[LAK on r2SCAN geometries] amorphous InGaZnO4 of low density (5.53 g/cm³), Ga atom (bonded to 4 O; 3.26 Å from the defect) at an O vacancy (charge +2; the missing O was bonded to 1 In and 3 Zn; nearest metals Zn at 2.1 Å, In at 2.2 Å, Zn at 2.7 Å, Zn at 2.8 Å and Ga at 3.3 Å) (remark: such values missed their lab check; a learned potential made the glass): ⁷¹Ga quadrupole coupling C_Q (eQV_zz/h) = -7.8 MHz